{"formula": "AgPd3Au2Sn8", "sg": "Pm", "xc": "r²SCAN", "Pd–neighbour distance averaged over the 8 closest atoms [Å]": 2.791, "Ag–neighbour distance averaged over the 8 closest atoms [Å]": 2.864}